DFT results

Calculations on MoI4* → MoI3* + I* on Mo(110) precovered with 14.3 Zn/nm² (A = 1.12 nm²) with rev-vdW-DF2 yield a Mo-I distance in the transition state (breaking bond) of 4.07 Å, a magnitude of the transition state's imaginary frequency (rigid slab) of 26 cm-1, a net Bader charge on the adsorbate in the transition state of -0.95 e and a zero-point correction to the forward barrier of -0.01 eV.